Computed values

At the DFT-r2SCAN level, the (102) surface of monoclinic Te2O5 (P21, #4) shows a surface energy σ of 0.75 J/m^2.

At the r²SCAN+rVV10 level, the (001) surface of monoclinic Rb2Cd2Si2O7 (C2/c, #15) (remark: perhaps lowered by a distortion) shows a surface energy σ of 0.61 J/m^2.

At the r²SCAN+rVV10 level, the (101) surface of Sr14Nb6O29 (P1) (remark: perhaps lowered by a distortion) shows a surface energy σ of 1.08 J/m^2.

At the r²SCAN+rVV10 level, the (11-23) surface of rhombohedral Ca4Se3S (R3m, #160) shows a surface energy σ of 0.67 J/m^2.

At the DFT-r2SCAN level, the (121) surface of orthorhombic LuMgCrS4 (Imma, #74) (remark: may be polar) shows a surface energy σ of 0.78 J/m^2.

At the r²SCAN+rVV10 level, the (0001) surface of InSiSe3 (P-31m) shows a surface energy σ of 0.14 J/m^2.

At the DFT-r2SCAN level, the (11-20) surface of La2Mn2Co15 (R-3m) shows a surface energy σ of 1.91 J/m^2.

At the DFT-r2SCAN level, the (40-1) surface of monoclinic Zn2TeS (Cm, #8) (remark: may be polar) shows a surface energy σ of 0.45 J/m^2.

At the DFT-r2SCAN level, the (011) surface of Zr3AuS (Cmcm) shows a surface energy σ of 1.56 J/m^2.

According to DFT-r2SCAN, the (112) surface of tetragonal BaZnSn3 (I4mm, #107) has a surface energy σ of 0.43 J/m^2.

According to DFT-r2SCAN, the (210) surface of rock-salt PbTe (Fm-3m, #225) has a surface energy σ of 0.29 J/m^2.

At the DFT-r2SCAN level, the (211) surface of cubic In2V2O7 (Fd-3m, #227) (remark: perhaps lowered by a distortion) shows a surface energy σ of 0.82 J/m^2.

At the DFT-r2SCAN level, the (001) surface of TiTaAl6 (P4/mmm) shows a surface energy σ of 2.12 J/m^2.

At the DFT-r2SCAN level, the (111) surface of cubic MnCu3 (Pm-3m, #221) shows a surface energy σ of 1.45 J/m^2.

According to DFT-r2SCAN, the (011) surface of orthorhombic AgHgSF (Pmma, #51) has a surface energy σ of 0.26 J/m^2.

According to DFT-r2SCAN, the (110) surface of orthorhombic SrRh2Ga2 (Fddd, #70) has a surface energy σ of 1.19 J/m^2.

According to DFT-r2SCAN, the (1-10) surface of BiTiNbO6 (P1) has a surface energy σ of 0.81 J/m^2.

According to r²SCAN+rVV10, the (111) surface of Ti2BN (Cmcm) has a surface energy σ of 2.41 J/m^2.

According to DFT-r2SCAN, the (2-1-12) surface of LaMnSbO6 (P312) has a surface energy σ of 1.17 J/m^2.

According to DFT-r2SCAN, the (101) surface of orthorhombic CuZn3InS5 (C2221, #20) has a surface energy σ of 0.54 J/m^2.

According to DFT-r2SCAN, the (011) surface of monoclinic Ca3AlN3 (P21/c, #14) has a surface energy σ of 1.23 J/m^2.

At the r²SCAN+rVV10 level, the (001) surface of monoclinic In4SbS8 (Cm, #8) shows a surface energy σ of 0.23 J/m^2.

At the r²SCAN+rVV10 level, the (331) surface of cubic CaCd3Se4 (P-43m, #215) (remark: may be polar) shows a surface energy σ of 0.60 J/m^2.

At the r²SCAN+rVV10 level, the (112) surface of orthorhombic ZnCrO4 (Cmcm, #63) (treated as non-magnetic) shows a surface energy σ of 0.63 J/m^2.